Within r2SCAN+rVV10, the 193Ir Mössbauer spectrum of CIrSr₂ (Immm) is found to have an isomer shift (IS) at the Ir site relative to Ir metal of 1.93 mm/s.
The 193Ir Mössbauer spectrum of Mg2IrPd (Fm-3m) was studied in DFT-r2SCAN, where its isomer shift (IS) at the Ir site relative to Ir metal equals -0.33 mm/s and its QS(Ir) equals 0.00 mm/s.